crystal, case, theory, remark, "combined infrared band strength of their stretches prior to the step, for polarisation normal to the surface [km/mol]"
otherwise H-covered Si(110), "cell's unreacted Si-H bonds (9, held in place) around the step Si2H6(g) → Si2H5* + H* (at two bonded surface atoms (bare Ge and bare Ge)), 1.3 nm² cell", PBEsol Born charges, "not checked against measurements; rough, from few k-points", 66